DFT results

Within DFT (r2SCAN), strontium copper arsenide (SrCu<sub>3</sub>As<sub>2</sub>) [C2/m, no. 12] is found to have an electronic density of states at the Fermi level N(E<sub>F</sub>) of 0.28 per eV per atom.
Within DFT (r2SCAN), intermetallic Y<sub>13</sub>Ag<sub>2</sub> [P-1, no. 2] is found to have an electronic density of states at the Fermi level N(E<sub>F</sub>) of 1.10 per eV per atom.